rev-vdW-DF2//r2SCAN+rVV10 run on amorphous SiO2 bearing 4.1 fluorine atoms per square nanometer, reaction F* + SiMe3(NMe2) → NMe2* + SiMe3F (SiMe3(NMe2) = (dimethylamino)trimethylsilane), cell footprint 1.45 nm² (remark: r2SCAN+rVV10 missed its lab check on barriers; one patch of a glass that a learned potential made; the slab has a lower form) finished: activation barrier from the adsorbed state = 1.13 eV, ETS relative to the separated reactants = 0.55 eV
optB88-vdW//rev-vdW-DF2 run on dissociation of adsorbed SiIOH into SiOH* and I* on Si-terminated t-MoSi2(112) (tetragonal) (remark: the same calculation in rev-vdW-DF2 missed its lab check) finished: forward barrier Ea,fwd, referenced to the adsorbed reactant = 0.11 eV
ωB97M-V//PBE0-D3(BJ) run on gas-phase reaction GaMe2(NCO) → GaMe2 + NCO (remark: not checked against measurements) finished: bond strength as the dissociation enthalpy at T = 298 K = 452.1 kJ/mol, Gibbs free energy change of the reaction at 298 K and 1 bar = 405 kJ/mol, Gibbs free energy change of the reaction at 500 K and 1 bar = 372 kJ/mol, Gibbs free energy change of the reaction at 700 K and 1 bar = 338 kJ/mol
PBEsol ΔSCF on r2SCAN+rVV10 geometries run on bare amorphous InGaZnO4 substrate, C atom (bonded to 3 H and C; C-C 1.51 Å) of intact adsorbed AlMe2(OiPr), θ = 0.86 nm⁻² (remark: not checked against measurements; one small patch, and a learned potential made the glass) finished: shift in carbon 1s binding energy from that of carbon bonded to 3 H and one C in gaseous dimethylaluminium isopropoxide = 0.02 eV
B2GP-PLYP-D3(BJ)//ωB97X-D3(BJ) run on gas-phase ion-pair formation e⁻ + tBu → CMe2⁺ + CH3⁻ + e⁻, parent molecule: tert-butyl radical (remark: not checked against measurements) finished: thermodynamic energy threshold E_thr at 0 K = 11.51 eV
B3LYP-D4/C-PCM run on second intermediate in the aqueous cleavage of the Si-O bond of SiF3-OSi(OH)3 (a cluster model of SiO2) by water (helped by H2PO4⁻), 3 further explicit waters, etchant at 1 mol/L, associative path; at this point: adduct finished: Si–O distance to the leaving group = 1.659 Å
optB88-vdW//PBE0-D3(BJ) run on gas-phase reaction HfF4 → HfF3 + F (remark: not checked against measurements) finished: molar enthalpy of reaction at 298 K = 672.6 kJ/mol
ωB97M-V//ωB97X-D3(BJ) run on dissociative electron capture by gaseous RuCl3(OH) to give RuCl2(OH) + Cl⁻ (remark: not checked against measurements; a ground state's spin is unsure) finished: thermodynamic energy threshold E_thr at 0 K = -1.11 eV
r2SCAN with HSE06 band edges run on GeSi3 [P-4m2], interstitial Ta, an ordered alloy, with the pure elements as reservoirs (remark: a lower state may be missing; not checked against measurements) finished: formation energy (EF = Eg/2) = 3.10 eV, favoured charge state with the Fermi energy at the middle of the band gap = 1 e
r2SCAN+rVV10 run on antipolar orthorhombic Pbca Hf0.5Zr0.5O2 with a magnesium cation fraction of 3.12% and a compensating oxygen-vacancy concentration of 1.56% of O sites, epitaxial constraint: polar phase (001), biaxial strain -1%, orientation of lowest energy for this phase, 1 SQS, Zr16Hf15MgO63 finished: ECN of O = 3.4, average first-shell bond length of O = 2.130 Å
DD-PBE0 on r2SCAN geometries run on an extra Ni atom in organosilicate glass (SiCOH) with two methyl groups to three Si, Fermi level at mid-gap (remark: not checked against measurements; the glass is a bond-switching model; a higher charge may be more stable) finished: equilibrium charge state = 1 e
r2SCAN with HSE06 band edges run on ordered PbZr0.5Ti0.5O3 [R3m], Zr-site Si (Si_Zr), under the most favourable growth conditions for the dopant, Δμ_Si = -7.18 eV and Δμ_Zr = -9.04 eV relative to the elemental phases (remark: not checked against measurements) finished: E_form at the VBM (q = +2) = -0.16 eV, E_form at the VBM (q = 0) = 0.76 eV, formation energy (EF = Eg/2) = 0.76 eV